Computed values

compound  space group  system  theory  remark  calculated E_gap [eV]  lab value
RuNi2Si6  #164  on the lattice of RuMo2Si6  rSCAN  -  0.00  -
4H-SiC  P63mc  +1% biaxial strain in the (0001) plane  HSE06@PBE  -  3.18  unstrained SiC (4H, P63mc): band gap 3.26 eV (below 5 K)
Mg6CuSn  #38  +3% biaxial strain in the (001) plane, other dimensions held  PBE  -  0.00  -
zinc silicon nitride  #160  +1.2% biaxial strain in the (0001) plane  LDA  -  0.88  -
lanthanum metaborate  #5  -  HSE06  -  6.75  -
Sn2GeSiO8  #35  +2% biaxial strain in the (001) plane  GW (G0W0 from PBE)  -  2.51  -
Ba2HfTiO6  #225  -  PBEsol  -  2.38  BaHf0.5Ti0.5O3 (alloy, amorphous): optical gap 4.6 eV (film, direct allowed transition fit, spectroscopic ellipsometry)
HfSiO4  I41/amd  -  optB88-vdW  -  5.35  HfSiO4 (amorphous): band gap 6.0 eV
HfVS2Se2  -  2D sheet  HSE06  -  0.00  -
VSnAs2Cl2  #10  at 2 GPa  HSEsol  -  0.00  -
TiSSe  #156  on the lattice of HfSSe  PBE+D3(BJ)  doubtful: the gap is so narrow that the bands may be crossed or inverted  0.14  -
GaInO3  #12  -  HSE06@PBE  -  3.03  band gap 3.3 eV (β-Ga2O3 type, approximate)
Cs4Ge3S3  #42  -  SCAN  -  0.00  -
Al4AsN3  #215  -  HSEsol  doubtful: the step to a band edge, which was taken from another method's bands, may not hold here  0.00  -
CeO  Fm-3m  -1% biaxial strain in the (111) plane  PBEsol  -  0.00  -
Sr2MnCoO6  #123  -2.4% biaxial strain in the (100) plane, other dimensions held  LDA  -  0.00  -
In2AlGaS6  #146  -  HSE06@PBE  -  1.89  -
ordered GaAs0.6Sb0.4  #160  +3.6% biaxial strain in the (11-20) plane  r2SCAN  -  0.00  GaAs0.6Sb0.4 (alloy, F-43m): band gap 0.95 eV (298 K, E0 transition; flash-evaporated films and bulk samples, optical measurement)
rock-salt NaBr  Fm-3m  at 4 GPa  GLLB-SC  -  8.08  NaBr (rock-salt, Fm-3m) at ambient pressure: band gap 7.5 eV (approximate)
Au2CdInSn  #187  -  PW91  -  0.00  -
LaAgSTe  #14  +0.8% biaxial strain in the (010) plane  PBE0@PBE  -  2.16  -
Ba2TiRuO6  #225  -  optB86b-vdW  -  0.00  -
Hf5N5O2  #12  -1.5% uniaxial strain along [010]  SCAN  -  0.00  -
MnFe  #123  -4.5% biaxial strain in the (100) plane  PBE  doubtful  0.00  -